Computed values

| crystal | symmetry | system | theory | wire-grid polarisation extinction ratio for 248 nm light [dB] | wire-grid polarizer transmittance at 248 nm [%] |
|---|---|---|---|---|---|
| MgTaRu2 | Fm-3m | - | Meep, on r²SCAN | 30.3 | 51 |
| CaMgCd2Te4 | Pmn2_1 | - | Meep, on r²SCAN with the gap of HSE06 | 47.5 | 42 |
| YBi2O4I | P4/mmm | - | Meep, on r²SCAN with the gap of HSE06 | 28.7 | 42 |
| Co2AlGe | Fm-3m | - | Meep, on r²SCAN | 46.2 | 38 |
| TlSbO2 | C2/c | - | Meep, on r²SCAN with the gap of HSE06 | 42.3 | 42 |
| Zr3Nb3O3N7 | Cm | gap: HSE06, wavelength: 248, period: 100, width: 30, height: 150 | Meep, on r²SCAN with the gap of HSE06 | 42.5 | 43 |
| Sc6HfTa2C6N3 | P-31m | gap: HSE06, wavelength: 248, period: 100, width: 27, height: 150 | Meep, on r²SCAN | 44.6 | 50 |
| LuHfIrPtSb2 | R3m | - | Meep, on r²SCAN+rVV10 with the gap of HSE06 | 39.3 | 42 |